First-principles data

a-SiO2 with a surface OH coverage of 4.1 per nm², reaction Ru(tmm)(CO)3 → Ru(tmm)(CO)2* + CO (Ru(tmm)(CO)3 = tricarbonyl(trimethylenemethane)ruthenium), 1.45 nm² cell, gas at 10 Pa
functional: transition-state theory on optB88-vdW//r2SCAN+rVV10
remark: r2SCAN+rVV10 missed its lab check on sticking probabilities; one patch of a glass that a learned potential made; the adsorbed and transition states count from slightly different forms of the surface; the saddle may be that of another motion; the slab has a lower form; with estimated vibrations
lg(k/s⁻¹) for the reaction starting from the adsorbed state, 250 °C: -4.5

pristine Mo(110), reaction C6H17N2Si* + H2 → SiMe2(NMe2)2 + H* at a full inhibitor layer of bis(dimethylamino)dimethylsilane (bound by SiMe2(NMe2)2 → SiC6H17N2* + ½ H2; 2.0 per nm²), 1.54 nm² cell
functional: RPBE//r2SCAN+rVV10
remark: r2SCAN+rVV10 missed its lab check on layers' densities and losses; a barrierless path may exist; a higher saddle may lie on the way
ΔETS (vs. separated reactants): 0.17 eV
largest barrier from a minimum on the path itself: 0.92 eV

the aqueous cleavage of the Si-O bond of Si(OSiH3)2(OH)-OSiH3 (a cluster model of SiO2) by water (helped by ethylenediamine), 3 further explicit waters, etchant at 1 mol/L, associative path
functional: ωB97M-V/SMD//B3LYP-D4
remark: this method missed its lab check
electronic energy of the exit-channel complex relative to the separated-reactant asymptote: -63.8 kJ/mol

Si0.5Ge0.5(100), with OH on each dimer's Si and H on its Ge, on alternate sides of the row, etch step (*Ge)(*GeH)(*Si)Si(OH) + HF(g) → (*Ge)(*Si)SiF(OH) + *GeH2 (HF breaking the Si-Ge dimer bond), at the Si that starts bonded to O at 1.66, Si at 2.36, Ge at 2.40 and Ge at 2.46 Å, whose 2.46 Å bond breaks, 1.22 nm² cell
functional: r2SCAN+rVV10
remark: this method missed its lab check on barriers; one random arrangement of the alloy
E(TS) − E(adsorbed reactants): 1.60 eV
transition state energy ETS referenced to the free reactants: 0.94 eV
ΔE‡_rev: 2.45 eV

amorphous InGaZnO4 surface at a coverage of 6.9 OH per nm², Si atom (in SiH3; bonded to 3 H, and to O of the surface) of the adsorbed product of the step O-H* + SiH3(NiPr2) → O-SiH3* + HNiPr2, coverage 0.86 per nm²
functional: HSE06 ΔSCF on r2SCAN+rVV10 geometries
remark: not checked against measurements; one small patch, and a learned potential made the glass; the surface is metastable, as it has a lower form; the product may have lower forms
Si 2p3/2 core-electron binding energy shift (ΔCEBE) relative to Si attached to 3 H and N in an isolated SiH3(NiPr2) molecule: -0.34 eV

adlayer of atomic P on Ru/Si-terminated CsCl-type RuSi(110), 0.97 nm² cell
functional: rev-vdW-DF2
Φ(θ = 8.2 nm⁻²): 5.25 eV
Bader net charge per adsorbed species (mean) at 8.2/nm²: -0.39 e
Φ(θ = 10.3 nm⁻²): 5.18 eV
Bader net charge per adsorbed species (mean) at 10.3/nm²: -0.39 e
Φ(θ = 14.4 nm⁻²): 4.81 eV
Bader net charge per adsorbed species (mean) at 14.4/nm²: -0.18 e

aqueous cleavage of the Si-Si bond of SiH2-SiH2 in the ring SiH2(SiH2)3 (a cluster model of amorphous silicon) by HF, 3 further explicit waters, etchant at 1 mol/L, associative path
functional: PBE0-D3(BJ)/SMD//B3LYP-D4
remark: this method missed its lab check
maximum Gibbs energy rise from the reactants or any minimum to a later transition state at 25 °C: 73.3 kJ/mol
per-bond log10 TST rate (rate in s⁻¹) for 1 M etchant at T = 25 °C: 0.0

the reaction Al(CH3)2Cl2* → Al(CH3)2Cl* + Cl* on Al-terminated γ-TiAl(110)
functional: harmonic transition-state theory on r2SCAN+rVV10//rev-vdW-DF2
remark: the same calculation in rev-vdW-DF2 missed its lab check on barriers; no saddle was found on the path; the slab's lower magnetic state isn't used
log10 k_fwd (s⁻¹) at 200 °C: 7.8
log10 k_fwd (s⁻¹) at 300 °C: 8.5
log10 k_fwd (s⁻¹) at 400 °C: 9.0
base-10 logarithm of the per-site reverse rate constant in s⁻¹ at 300 °C and unit coverages: 8.1

amorphous 3:1:2 indium-gallium-zinc oxide, O atom (bonded to 2 In, 1 Ga and 1 Zn at 2.05 to 2.17 Å), defect-free, quenched sample 5
functional: HSE06 on r2SCAN geometries
remark: such values missed their lab check; a learned potential made the glass
oxygen-17 quadrupolar coupling C_Q: 2.83 MHz

bare Si(100) in the p(2×2) buckled-dimer reconstruction, surface Si atom (bonded to 3 Si, and to C of the adsorbate; 0.4 Å below the adsorbate-free surface's top heavy atom) beside intact adsorbed COS, coverage 0.85 per nm²
functional: r2SCAN on r2SCAN+rVV10 geometries
remark: partly dissociated, with a bond stretched by over 18%
ground-state q_Bader(Si): 0.56 e
QTAIM charge of Si in the presence of the core hole, including the hole's charge: -0.78 e

hydrogen-free silicon oxycarbide glass with 9 atomic percent carbon (simulated as Si42C10O64), reaction Si-C + H2 → Si-H + H-C of one molecule with one Si-C bond, mean over 3 typical bonds
functional: r2SCAN+rVV10
remark: barely checked against measurements; the glass is a bond-switching model; probably about 0.2 eV too low, to judge by coupled cluster on molecules
barrier height ΔE‡ relative to the infinitely separated molecule and glass: 3.07 eV
activation energy Ea from the lowest-energy pre-reaction state at the bond: 2.55 eV

reaction Ru(dmbd)(CO)3* + O* → Ru(CH3C(CH)C(CH2)CH3)(CO)3* + OH* on Ru(0001), dmbd: 2,3-dimethylbutadiene
functional: harmonic transition-state theory on optB88-vdW//rev-vdW-DF2
remark: the same calculation in rev-vdW-DF2 missed its lab check on barriers; a ligand is bound by another atom than usual
common logarithm of the rate constant of the forward reaction in s⁻¹ per site, at 200 °C and unit coverages: -6.1
common logarithm of the rate constant of the forward reaction in s⁻¹ per site, at 300 °C and unit coverages: -2.6
common logarithm of the rate constant of the forward reaction in s⁻¹ per site, at 400 °C and unit coverages: -0.1

aqueous cleavage of the Si-O bond of Si(CH3)3-OSi(OH)3 (a cluster model of a silylated oxide or low-k film) by H2O2 (keeping its O-O bond), 3 further explicit waters, etchant at 1 mol/L, associative path
functional: ωB97M-V/SMD//B3LYP-D4
remark: this method missed its lab check
electronic energy ΔE of the prereaction complex referenced to the free reactants: -48.3 kJ/mol
TS1 electronic energy relative to infinitely separated reactants (Si-O bond forming, 2 H transfers): 70.9 kJ/mol
Eel(adduct intermediate) − Eel(separated reactants): 69.2 kJ/mol
TS2 electronic energy referenced to the free reactants (Si-O bond-breaking step involving 2 H transfers): 73.3 kJ/mol
electronic energy of the exit-channel complex relative to the separated-reactant asymptote: -27.9 kJ/mol

HfO2 in the antipolar orthorhombic phase, space group Pbca (No. 61), clamped to the polar phase's (101) plane at -1% biaxial strain, in its own lowest orientation
functional: HSE06 on r2SCAN+rVV10 geometries
remark: not checked against measurements
top of the occupied states relative to that of the polar orthorhombic Pca2_1 film, anion-aligned: -0.11 eV
lowest unoccupied level relative to that of the polar Pca21 film, aligned at the anions: -0.20 eV

an SnS-type monolayer of SnS, relaxed from a polar start
functional: r²SCAN
remark: not checked against measurements
lattice constant along the armchair direction: 4.485 Å
zigzag lattice constant: 3.946 Å
thickness from atomic positions (z_max − z_min): 2.94 Å
off-center displacement of the metal ions along the armchair axis: 0.511 Å
in-plane polarization P_2D: 385 pC/m
effective charge per metal atom averaged over the polar displacement: 4.2 e

bare Rh(111), C atom (bonded to 2 H, O and C) of intact adsorbed EtOH, coverage 1.01 per nm²
functional: RPBE ΔSCF on r2SCAN+rVV10 geometries
remark: not checked against measurements
core-level C 1s binding-energy shift (relative to C bonded to 2 H, O and C in gaseous EtOH, after adding the adsorbate-free surface's work function): -1.11 eV

interstitial H in amorphous In-Ga oxide (In:Ga = 3:1), 180-atom sample no. 7, Fermi level at the conduction band minimum, against ½H2
functional: r²SCAN
remark: a learned potential made the glass; not checked against measurements; the trap may ionise in a larger cell; includes a lasting rearrangement of the glass
defect formation energy at the lowest-energy site (q = -1, OH beside two trapped electrons): 0.51 eV

transition-state structure for vapor-phase formation of CH3CH2SSiH2OSiH2OH from CH3CH2SH and cyclo-(OSiH2OSiH2), singlet path; second reactant: a molecular model of a siloxane ring of two Si; surface modeled: silica
functional: ωB97X-D3(BJ)
H···S separation in the bond undergoing cleavage: 1.75 Å
Mayer bond index of the breaking H···S bond: 0.45
Si···O separation in the bond undergoing cleavage: 1.82 Å
Mayer bond index of the breaking Si···O bond: 0.73
length of the developing hydrogen–oxygen bond: 1.12 Å
MBO of the forming H–O bond: 0.52

aqueous [Pd(OH)5(H2O)]⁻/[Pd(OH)3(H2O)]⁻ redox couple (reduction consumes 2 H⁺ and 2 e⁻ and releases 2 H2O)
functional: PBE0-D3(BJ)/SMD//B3LYP-D4 with no outer waters
remark: the same calculation in ωB97M-V/SMD missed its lab check; the method's mean absolute error on like measurements is 0.38 V
E° vs SHE: 1.43 V

gas-phase dissociation Ta(O)Me3 → Ta(O)Me2 + CH3
functional: CCSD(T)//ωB97X-D3(BJ)
remark: not checked against measurements
dissociation energy at 0 K: 3.47 eV

Si3N4(0001) (β phase, NH2: 6.0 nm⁻², NH: 6.0 nm⁻²), Si atom (in F2Si; bonded to 2 F, and to N and Si of the surface) of reacted SiF2 (turned into F2H2NSi (with NH2 from the slab, on Si)), coverage 0.67 per nm²
functional: r2SCAN+rVV10
remark: other products may be lower
length of the shortest silicon–fluorine bond: 1.61 Å
length of the longest silicon–fluorine bond: 1.62 Å
Si–N bond length to the surface: 1.70 Å
Si–Si bond length to the surface: 2.33 Å
height above the topmost non-hydrogen atom of the adsorbate-free surface: 0.6 Å

borophosphosilicate glass (BPSG) with 3 B and 2 P atoms per 14 Si atoms (Si28B6P4O75 cell), reaction B-O + HF → B-F + H-O of one molecule with one B-O bond, at one 1.37 Å bond picked for a low transition state, with the attacked B bonded to 3 O, and the leaving O to 1 B and 1 Si at an angle of 127° to the bond
functional: r2SCAN on r2SCAN+rVV10 geometries
remark: not checked against measurements; the glass is a bond-switching model
energy of the molecular precursor state relative to the gas-phase molecule plus the empty glass: -0.33 eV

SnO2 (P42/mnm) doped on the O site at an atomic ratio F/(F+O) of 2.08% (1.1×10²¹ cm⁻³), periodic array of neutral dopants, at the undoped r2SCAN lattice, no spin-orbit coupling
functional: TASK on r2SCAN geometries
remark: not checked against measurements
electron–dopant coupling strength (RMS matrix element × cell volume, Δk = 0.65 Å⁻¹, 1.50 eV from the CB edge): 37 eV Å³

pristine monoclinic ZrO2(-111), C atom (in C9H24HfN3; bonded to 2 H, N and C; one of 3 alike) of the adsorbed product of the step Hf(NEtMe)4 → Hf(NEtMe)3* + NEtMe*, coverage 0.75 per nm²
functional: HSE06 ΔSCF on r2SCAN+rVV10 geometries
remark: not checked against measurements; the product may have lower forms
ΔBE(C 1s) vs. gas-phase TEMAHf (reference C bonded to 2 H, N and C): -0.09 eV